When LaAu (Cmcm) is calculated with PBEsol, the lowest optical phonon at the zone centre (negative if imaginary) is 60.31 cm⁻¹.
When GaAl2Sb3 (P3m1) is calculated with PBE, the lowest optical phonon at the zone centre (negative if imaginary) is 42.87 cm⁻¹.
We ran PBEsol on alpha-quartz silica (P3<sub>1</sub>21) (-2% isotropic strain within the (0001) plane) and found that its lowest optical phonon at the zone centre (negative if imaginary) is 130.9 cm⁻¹, its mean electronic relative permittivity is 2.534, its long-wavelength refractive index (mean over directions) is 1.592 and its birefringence (extraordinary less ordinary index) is 0.016. Measurements on unstrained SiO2 (quartz, P3121) find a refractive index of 1.55 (rounded) and a size of the birefringence of 0.009 (approximate value). Measurements on unstrained SiO2 (α-quartz, P3121) find an electronic permittivity of 2.4.
When KCdBi (P4/nmm) (in the unit cell of KMgBi) is calculated with LDA, the lowest optical phonon at the zone centre (negative if imaginary) is 23.96 cm⁻¹.
When wurtzite CdTe (P63mc) is calculated with PBE+D3(BJ), the lowest optical phonon at the zone centre (negative if imaginary) is 22.12 cm⁻¹.
We ran CHGNet 0.3.0 (machine-learned potential) on molybdenum mononitride (P6<sub>3</sub>mc) (pressurized to 8 GPa) and found that its lowest optical phonon at the zone centre (negative if imaginary) is 39.97 cm⁻¹.
When NiSi2 (Fm-3m) (-1.2% uniaxial strain along [001]) is calculated with PBE, the lowest optical phonon at the zone centre (negative if imaginary) is 297.0 cm⁻¹.
We ran PET-OMAD-S (machine-learned potential) on CuPt-ordered Ga<sub>2</sub>PAs and found that its lowest optical phonon at the zone centre (negative if imaginary) is 64.86 cm⁻¹.
When Zn<sub>2</sub>GeSnO<sub>6</sub> (R3) is calculated with rigid-ion Morse (force field), the lowest optical phonon at the zone centre (negative if imaginary) is 139.2 cm⁻¹.
When ZnLiAl (P4mm) is calculated with PET-MAD-S 1.6 (machine-learned potential), the lowest optical phonon at the zone centre (negative if imaginary) is 135.2 cm⁻¹.
We ran PET-OMat-S (machine-learned potential) on CuInSSe (R3m) and found that its lowest optical phonon at the zone centre (negative if imaginary) is 46.31 cm⁻¹.
We ran PET-OMat-S+D3(BJ) (machine-learned potential) on InVC<sub>2</sub> (P6<sub>3</sub>mc) and found that its lowest optical phonon at the zone centre (negative if imaginary) is 47.37 cm⁻¹.
We ran MACE-MPA-0 (machine-learned potential) on Co<sub>2</sub>Ni<sub>2</sub>Cu<sub>4</sub>Al<sub>7</sub> (P3m1) and found that its lowest optical phonon at the zone centre (negative if imaginary) is 65.38 cm⁻¹.
We ran PBE on CdSiCS (P3m1) (uniaxial strain ∥ [0001]: -1%) and found that its lowest optical phonon at the zone centre (negative if imaginary) is 80.60 cm⁻¹.
When MoSnSi (P3<sub>2</sub>12) is calculated with PBEsol, the lowest optical phonon at the zone centre (negative if imaginary) is 110.5 cm⁻¹.
We ran MACE-MPA-0 (machine-learned potential) on TaInS<sub>2</sub> (P-6m2) and found that its lowest optical phonon at the zone centre (negative if imaginary) is 21.85 cm⁻¹.
When MgZnSSe (Pmm2) ([001] axis strained by +2%, remaining dimensions unchanged) is calculated with PBE, the lowest optical phonon at the zone centre (negative if imaginary) is 84.14 cm⁻¹ and the mean electronic relative permittivity is 5.374.
We ran r2SCAN on PbFCl-type zirconium oxysulfide (+2% isotropic strain within the (001) plane) and found that its lowest optical phonon at the zone centre (negative if imaginary) is 159.3 cm⁻¹, its mean electronic relative permittivity is 9.277 and its long-wavelength refractive index (mean over directions) is 3.046.
When Sn2GeSi (P3m1) (-0.75% biaxial strain in the (0001) plane) is calculated with GFN1-xTB (tight binding), the lowest optical phonon at the zone centre (negative if imaginary) is 24.28 cm⁻¹.
When a sheet of TiGePTe2 (+1% biaxial strain in its plane) is calculated with PET-OMat-S (machine-learned potential), the lowest optical phonon at the zone centre (negative if imaginary) is 10.99 cm⁻¹.
We ran PET-OMAD-S (machine-learned potential) on KLiTe<sub>2</sub> (P6<sub>3</sub>/mmc) (pressurized to 1.5 GPa) and found that its lowest optical phonon at the zone centre (negative if imaginary) is -31.13 cm⁻¹.
When Mg<sub>2</sub>CdCaSe<sub>4</sub> (Cm) is calculated with PBEsol, the lowest optical phonon at the zone centre (negative if imaginary) is 30.45 cm⁻¹.
When B2 HfOs (-2% isotropic strain within the (111) plane) is calculated with MACE-MPA-0 (machine-learned potential), the lowest optical phonon at the zone centre (negative if imaginary) is 136.9 cm⁻¹.
When B2 TiRu (-1.6% isotropic strain within the (110) plane) is calculated with PBE, the lowest optical phonon at the zone centre (negative if imaginary) is 217.2 cm⁻¹.